Calculated properties

Compound & Space group & Case & Functional & Remark & Result \\
\hline
InCuO & C2/c & at 4 GPa & r²SCAN & - & density of states within about 0.4 eV of the Fermi energy 0.179 states/eV per atom \\
NbW2Mo2Si10 & Fmmm & - & PBEsol & - & density of states within about 0.4 eV of the Fermi energy 0.214 states/eV per atom \\
Pt4Ni4Ge3Si5 & Pm & +2.4% uniaxial strain along [010] & PBEsol & - & density of states within about 0.4 eV of the Fermi energy 0.283 states/eV per atom; ΔE vs. the undeformed cell 2.799 meV/atom; longitudinal stress in uniaxial tension (+) or compression (−) 2.665 GPa \\
TiMo2NbS8 & P3m1 & - & PBE+D3(BJ) & - & density of states within about 0.4 eV of the Fermi energy 0.300 states/eV per atom \\
TaSiC2 & Pm & - & SCAN & - & density of states within about 0.4 eV of the Fermi energy 0.321 states/eV per atom \\
MnFePtCo9 & P3m1 & - & PBE & - & density of states within about 0.4 eV of the Fermi energy 1.271 states/eV per atom; spin polarization near the Fermi level -47.39 %; maximum spin magnetic moment on a single atom 3.015 μ_B \\
WCr3O8 & Cmmm & +1.6% biaxial strain in the (001) plane & PBEsol & - & density of states within about 0.4 eV of the Fermi energy 0.297 states/eV per atom; spin polarization near the Fermi level 69.12 %; maximum spin magnetic moment on a single atom 2.488 μ_B; mean in-plane stress σ∥ (positive = tensile) 6.204 GPa \\
HfZrNbN3 & P-3m1 & - & PBE & - & density of states within about 0.4 eV of the Fermi energy 0.394 states/eV per atom \\
Ta3WC4 & P2/m & - & PBEsol & - & density of states within about 0.4 eV of the Fermi energy 0.328 states/eV per atom \\
Te & Pm-3m & started as Pm-3m & r2SCAN+D3(BJ) & - & density of states within about 0.4 eV of the Fermi energy 0.551 states/eV per atom \\
Hf4S2Se3Te3 & P3m1 & on the lattice of Ti4S2Se3Te3 & optB88-vdW & - & density of states within about 0.4 eV of the Fermi energy 0.486 states/eV per atom \\
W5MoN6 & P-6m2 & - & MS2 & - & density of states within about 0.4 eV of the Fermi energy 0.512 states/eV per atom \\
Co3NiSi8 & Pm-3m & +2% uniaxial strain along [110], other dimensions held & LDA & - & density of states within about 0.4 eV of the Fermi energy 0.307 states/eV per atom \\
TiTa2Nb3N6 & P3m1 & +1.6% biaxial strain in the (0001) plane & PBEsol & - & density of states within about 0.4 eV of the Fermi energy 0.315 states/eV per atom; ΔE vs. the undeformed cell 12.28 meV/atom; mean in-plane stress σ∥ (positive = tensile) 11.56 GPa \\
Hf3NbO8 & P2/m & - & r²SCAN & doubtful & density of states within about 0.4 eV of the Fermi energy 0.229 states/eV per atom \\
W3MoS2Te6 & Pm & at 2 GPa & vdW-DF-cx & - & density of states within about 0.4 eV of the Fermi energy 0.309 states/eV per atom \\